First-principles data

When the (100) surface of Pt7Ag4 (C2/m) (8.9 Å film) is calculated with LDA (remark: doubtful: it includes the strain energy of another functional's geometry), the specific surface energy is 1.79 J m-2.